DFT results

An inhibitor layer of trimethoxy(propyl)silane (bound by Si(nPr)(OMe)3 → SiC6H15O3* + ½ H2) on Ru (0001), bare (inhibitor coverage 0.6 nm⁻² (molecules), 1.57 nm² cell) was studied in r2SCAN+rVV10, where its average carbon–ruthenium distance for the bonds that attach the adsorbate to the surface equals 2.17 Å, its average oxygen–ruthenium distance for the bonds that attach the adsorbate to the surface equals 2.23 Å, its average Bader partial charge of the largest surface-bound fragment of a molecule equals -0.31 e and its change in cell dipole moment relative to the uninhibited surface, positive with the positive end outward equals 1.10 e Å.